Calculated properties

## YNiO3 [Pnma]
HSE06 results
theoretical energy band gap: 0.0 eV

## C₈H₆N₂O₂Se₄ [P1̄, no. 2]
HSE06+D3(BJ) results
mean atomic volume: 13 Å^3/atom

## Y₄CSeS [Imma, no. 74]
MS-B86bl results
remark: doubtful: it includes the strain energy of another functional's geometry
E_form: -1.3 eV atom⁻¹

## Zr₈NiRuGa₂ [P422, no. 89]
MACE-MPA-0 (machine-learned potential) results
remark: without LO-TO splitting
ω_max(Γ): 183 cm-1